{"formula": "O-precovered Ru(0001) (0.25 ML, hcp sites, 2×2)", "case": "Ru atom (in O2Ru; bonded to 2 O, and to 2 Ru of the surface) of reacted RuO4 (split into O2Ru (on Ru) and 2 × O (on Ru)), coverage 0.99 × 10¹⁴ cm⁻²", "xc": "r2SCAN+rVV10", "remark": "other products may be lower", "shortest bond length Ru-O [Å]": 1.66, "longest bond length Ru-O [Å]": 1.77, "bond length Ru-Ru (to the surface) [Å]": 2.58, "height above the adsorbate-free surface's top heavy atom [Å]": 1.1}
{"formula": "bare Mo(110)", "case": "Ru atom (bonded to 4 O) of intact adsorbed RuO4, coverage 0.89 per nm²", "xc": "r2SCAN+rVV10", "remark": "partly dissociated, with a bond stretched by over 18%; at best metastable, as a reacted form is lower", "shortest bond length Ru-O [Å]": 1.65, "longest bond length Ru-O [Å]": 2.08, "height above the adsorbate-free surface's top heavy atom [Å]": 2.7}